First-principles data

According to DFT-PBEsol, AlTaO4 (I41md, tetragonal) has an ε(0) of 31.8. At the DFT-PBEsol level, Mo3Mn (Cmmm) shows a lowest Γ-point phonon frequency excluding acoustic modes (imaginary reported as negative) of 115.5 cm^-1.